DFT results

## Ag2CuAl2 [R3m], neutral Ag vacancy (next to 9 Ag and 3 Cu), 35-atom cell
DFT-r2SCAN results
density of states N(E) averaged over approximately EF ± 0.4 eV: 0.294 states/eV per atom

## MgLaPtGe2 [I-4m2], neutral La-on-Mg antisite, 25-atom cell
DFT-PBEsol results
density of states N(E) averaged over approximately EF ± 0.4 eV: 0.300 states/eV per atom

## RuBiO4 [Cmcm]
DFT-r2SCAN results
net spin moment: 0.18 μB per atom

## In2GaAl2B3P8 [P222]
DFT-r2SCAN results
electron band mass: 0.40 m_0

## BaAg2 [P6/mmm], (11-20) surface, 9.6 Å film
HSE12 results
work function Φ: 2.77 eV

## GeSiO4 [Cm], B substituting for Ge, 16.7% B
DFT-r2SCAN results
cell parameter a: 9.710 Å
b-axis length: 10.08 Å
length of lattice vector c: 5.041 Å
doped-site bond distance d_avg, averaged over the 4 nearest neighbours: 1.462 Å
relative variation of the volume per atom: -4.420 %

## KInTe2 [I4/mcm], (100) surface, 17.1 Å film
DFT-PBEsol results
EA: 4.13 eV

## LaRu2Ge2 [I4/mmm]
PET-OMat-S (machine-learned potential) results
atomic volume: 19.1 Å³ per atom

## MgYPd [P-62m], Mn atom occupying a Mg lattice site, substituted fraction x = 1/9
DFT-r2SCAN results
cell parameter a: 7.431 Å
length of lattice vector c: 4.049 Å
doped-site bond distance d_avg, averaged over the 12 nearest neighbours: 3.085 Å
relative variation of the volume per atom: -0.578 %

## Mg3PdAl [Pmmn]
HISS+SOC results
theoretical bandgap energy: 0.00 eV

## SrMg3SnN4 [Cm], neutral N vacancy (site 4 of 4), 27-atom cell
DFT-r2SCAN results
mean outward NN displacement Δr around the defect: 0.016 Å
max. displacement of host atoms: 0.214 Å

## La2Y3 [R-3m], (10-11)-oriented surface, 9.3 Å thick
BEEF-vdW results
E_surf: 1.06 J m-2